First-principles data

r2SCAN run on trigonal Co₅Cu₄Ge₂Sb (P3m1) finished: calculated energy band gap = 0.00 eV
HSEsol run on orthorhombic BaPb₃S₄ (Cmmm) finished: calculated energy band gap = 1.32 eV
r2SCAN+rVV10 run on monoclinic TaPtS₄ (P2/m) finished: enthalpy of formation = -0.76 eV/atom
LDA run on SnZrTi2O8 (P422) (remark: doubtful: it includes the strain energy of another functional's geometry) finished: enthalpy of formation = -3.07 eV/atom